Simulation summary

Within DFT-PBEsol, the point defect Ga(Si) in orthorhombic Ca4Al3Si (calcium aluminum silicide) (space group Pmm2) (1/4 substitution) is found to have a substitution energy of 0.22 eV.

A two-dimensional (2D) nanosheet of orthorhombic PbO (lead oxide) (space group Pnma) (2-layer) was studied in rev-vdW-DF2 (remark: doubtful), where its mean electron effective mass equals 0.29 m_e.

Within BLYP, the (11-20) facet of rhombohedral CMgN2 (space group R-3m) (t_film = 8.2 Å) (remark: doubtful: it includes the strain energy of another functional's geometry) is found to have a surface energy of 0.54 J/m2.

Within DFT (LDA), a neutral Sb-on-Ga antisite (site 2 of 6) in InGa6As4Sb3 (space group P1) (28-atom cell, from the pure elements) (remark: doubtful: it includes the strain energy of another functional's geometry) is found to have a formation energy of 1.76 eV.